First-principles data

According to BEEF-vdW, Ir3Zn7 (C2/m) (remark: doubtful: it includes the strain energy of another functional's geometry) has a formation energy of -0.18 eV/atom.

According to optB88-vdW, the Hf_Sr defect in Sr4YSe5 (I4/m) (1 in 16) (remark: doubtful: it includes the strain energy of another functional's geometry) has a substitutional energy of 3.39 eV.